compound  system  functional  remark  result
bond scission of adsorbed CCHCHO that gives CCHCO* and H* on ruthenium (0001)  -  harmonic transition-state theory on rev-vdW-DF2  this method missed its lab check on barriers  log10 of the rate constant of the forward reaction in s⁻¹ at 200 °C 10.5; log10 of the rate constant of the forward reaction in s⁻¹ at 300 °C 10.9; log10 of the rate constant of the forward reaction in s⁻¹ at 400 °C 11.2; 300 °C reverse rate constant per site at unit coverages, log10(k/s⁻¹) 8.3
Mo(C6H6)(CO)3* → Mo(CO)3* + C6H6* on Mo(110) precovered with 11.4 O atoms/nm²  cell cross-section 1.75 nm^2  harmonic transition-state theory on RPBE//rev-vdW-DF2  the layer rearranges into a higher form than its reference, and a lower one may exist; the layer has a lower arrangement that the search missed; the surface itself rearranges; only an estimate, as no saddle converged; the reactant is unbound in this method, so this means little  log10 of the rate constant of the forward reaction in s⁻¹ at 200 °C -12.5; log10 of the rate constant of the forward reaction in s⁻¹ at 300 °C -8.0; log10 of the rate constant of the forward reaction in s⁻¹ at 400 °C -4.8